DFT-r2SCAN run on Al substituting for Si at the (101) twin boundary in C54 TiSi2, substituting for Si 2.0 Å from the boundary plane, one solute atom per 0.80 nm², with a the shortest axis and c the longest (remark: not checked against measurements) finished: segregation energy from a substitutional site in bulk TiSi2 (negative if bound) = -0.19 eV